Calculations on ScHf(CN3)(CN2) in P21/m with r²SCAN+rVV10 yield a formation enthalpy of -0.96 eV atom⁻¹.
Calculations on VPtSi in Pnma with LDA yield a bulk modulus B0 of 224 GPa.
With r2SCAN, we obtain for the (213) surface of NaGaH4 in I41/a a surface energy σ of 0.14 J/m^2.
Calculations on Mg3ZnO4(0001) in P-6m2 with r2SCAN yield a surface energy σ of 0.82 J/m^2.
With PBEsol, we obtain for CrGa in R-3m a mass density of 7.54 g/cm³, a formation energy with respect to competing phases of 133 meV atom⁻¹ and a DOS(EF) of 0.77 per eV per atom.
With r2SCAN, we obtain for NiNb2N4 in Immm a largest atomic magnetic moment of 1.30 Bohr magnetons, a spontaneous magnetization of 0.00 T and an E(lowest non-FM order) − E(FM) of -42 meV per magnetic atom.
With r²SCAN+rVV10, we obtain for RhVS3 in R-3 a formation enthalpy of -0.91 eV atom⁻¹.
With r2SCAN, we obtain for Cr2OsC in R-3m an atomic volume of 10.9 A^3/atom.
Calculations on Sb3Te5 in C2/m with r²SCAN+rVV10 yield an atomic volume of 32.8 A^3/atom.
Calculations on KBiIrO6 in P312 with HSE06 yield a computed electronic band gap of 1.57 eV.
With r2SCAN, we obtain for K2[B(OH)3](C4H2O4) in P2_12_12_1 a mass density of 1.91 g/cm³, a formation energy with respect to competing phases of 100 meV atom⁻¹ and a cohesive energy per atom of 4.96 eV atom⁻¹.
With PBEsol, we obtain for NaCa3Ni2Co2N4 in Cmm2 a mass density of 4.21 g/cm³, a formation energy with respect to competing phases of 61 meV atom⁻¹ and a DOS(EF) of 0.44 per eV per atom.
Calculations on W3S7 in C2 with r²SCAN+rVV10 yield an atomic volume of 19.9 A^3/atom.
With the RPA on the spins' coupling (on r²SCAN+U's orbitals), we obtain for Fe2(SO4)2(OH)2·7H2O in P1 a RPA ferromagnetic stabilization energy of -41 meV per magnetic atom and a single-anion-mediated magnetic coupling from the RPA of -20.6 meV.
With r2SCAN, we obtain for Na2TcPb in P-6m2 an atomic volume of 25.0 A^3/atom.
Calculations on Mn3N in P6_322 with r2SCAN yield a largest atomic magnetic moment of 3.11 Bohr magnetons, a spontaneous magnetization of 0.00 T, a spin polarization ratio at the Fermi energy (absolute value) of 0.00 % and an E(lowest non-FM order) − E(FM) of -100 meV per magnetic atom.
With r2SCAN, we obtain for rubidium metaphosphate(1 0 0) in P2_1/c a surface energy σ of 0.29 J/m^2.
Calculations on MnCoIr2 in Pmma with r2SCAN yield a mass density of 15.68 g/cm³, a formation energy with respect to competing phases of 101 meV atom⁻¹, a cohesive energy per atom of 5.69 eV atom⁻¹ and a DOS(EF) of 0.70 per eV per atom.
Calculations on Sb2SiTe5 in P-3 with r²SCAN+rVV10 yield an atomic volume of 32.4 A^3/atom.
Calculations on MoTcBr7 in P-1 with r²SCAN+rVV10 yield an atomic volume of 27.0 A^3/atom.
Calculations on Zr2Mn3Be14 in R-3m (double counting: fixed, kelvin: 600) with PBEsol+DMFT at 600 K with a fixed double counting yield a smaller of the magnetic-ion shares of the valence and conduction band edge states in DMFT, taken as 0 when no gap exists or a wide band sets it of 0.00 % and an average long-lived magnetic moment of the Mn atoms from DMFT of 0.90 Bohr magnetons.
With r2SCAN, we obtain for CaBe5P4 in P2/m a bulk modulus B0 of 88 GPa.
With r²SCAN+U, we obtain for CaCu3HfTc3O12 in R-3 a net moment per magnetic atom from an unconstrained noncollinear calculation of 0.45 Bohr magnetons.
With r2SCAN, we obtain for TiMnSi2 in Pbam a bulk modulus B0 of 156 GPa.
Calculations on LaVS4 in P-1 with r²SCAN+rVV10 yield a mass density of 4.35 g/cm³, a formation energy with respect to competing phases of 78 meV atom⁻¹, a cohesive energy per atom of 5.12 eV atom⁻¹ and a DOS(EF) of 0.14 per eV per atom.
With r²SCAN+U, we obtain for YV2O5 in P21/c a mass density of 4.95 g/cm³ and a formation energy with respect to competing phases of 14 meV atom⁻¹.
Calculations on Mg4HgO5 in C2/m with r²SCAN+rVV10 yield a formation enthalpy of -2.49 eV atom⁻¹.
Calculations on YRuVO6 in P-1 with r2SCAN yield a largest atomic magnetic moment of 0.99 Bohr magnetons, a spontaneous magnetization of 0.01 T and a spin polarization ratio at the Fermi energy (absolute value) of 12 %.
With r²SCAN+rVV10, we obtain for ErH2Cl in P6/mmm (no spin) a mass density of 5.35 g/cm³.
With r²SCAN+rVV10, we obtain for LaNi2Au3Sb4 in Cm a mass density of 10.53 g/cm³, a formation energy with respect to competing phases of 67 meV atom⁻¹, a cohesive energy per atom of 4.08 eV atom⁻¹ and a DOS(EF) of 0.41 per eV per atom.
With r²SCAN+D4, we obtain for Zr2SBr2 in P6_3/mmc a modulus of rigidity of 22 GPa and a tensile modulus of 58 GPa.
Calculations on Zr2Sn4Ta2O13 in P1 with r2SCAN yield a bulk modulus B0 of 109 GPa.